Calculated properties

| compound | space group | system | method | remark | result |
|---|---|---|---|---|---|
| rhombohedral Ga4CdP4Se | R3m, No. 160 | constrained to the CdGa4As4Se lattice | HSE06 hybrid DFT | - | calculated band gap 1.49 eV |
| rhombohedral Al4GaAs3N2 | R3m, No. 160 | - | r2SCAN meta-GGA | - | density of states within about 0.2 eV of the Fermi level 0.082 states/eV per atom |
| tetragonal CuNbTiHf | P4mm, No. 99 | - | mBEEF | - | volume 16.7 Å³/atom |
| tetragonal Ir2CaSiGe | I4mm, No. 107 | +2% biaxial strain in (100), no Poisson relaxation | DFT (PBEsol) | without LO-TO splitting | highest zone-center phonon 382 cm-1 |
| rhombohedral Al3B2Sb5 | R3m, No. 160 | - | DFT (PBEsol) | without LO-TO splitting | highest zone-center phonon 538 cm-1 |
| In3Al2P3As2 | R3m | at 1.5 GPa | HSE06 hybrid DFT | - | calculated smallest direct gap 1.559 eV |
| rhombohedral IrTi3Sc2 | R-3m, No. 166 | - | PBEsol+DMFT | - | largest lasting moment of a d shell in the paramagnet 0.360 μB; largest instantaneous moment of a d shell 1.677 μB; mass enhancement of the quasiparticles 1.166 |
| rhombohedral SnPb3S2Se2 | R-3m, No. 166 | - | r2SCAN meta-GGA | - | lowest optical phonon at the zone centre (negative if imaginary) -49.54 cm⁻¹ |